DFT (PBE) run on tungsten finished: density of states within about 0.2 eV of the Fermi level = 0.447 states/eV per atom, mean Fermi velocity = 8.242 10⁵ m/s, shear modulus (Hill average) = 148.6 GPa, Young's modulus (Hill average) = 384.1 GPa, elastic constant C11 = 518.5 GPa, elastic constant C12 = 203.5 GPa; vs experiment: shear modulus = 160.6 GPa (293 K), Young's modulus = 405 GPa (293 K), C11 = 523 GPa (single crystal, 293 K), C12 = 198 GPa (bcc)